DFT results

| Compound | Symmetry | System | Theory | Remark | Smallest-magnitude principal value of the ²⁷Al hyperfine tensor [MHz] | Intermediate-magnitude principal value of the ²⁷Al hyperfine tensor [MHz] | Aluminum-27 A-tensor principal value with the largest magnitude [MHz] |
|---|---|---|---|---|---|---|---|
| wurtzite AlN | P63mc | Hf on Al's site, charge 0, spin 1/2, about Cs symmetry, nucleus: Al with 4 N at 1.87 to 1.90 Å, 5.27 Å from the atom with the most spin | HSE06 hybrid DFT | the isotropic part lacks core polarization | 16.2 | 16.6 | 19.2 |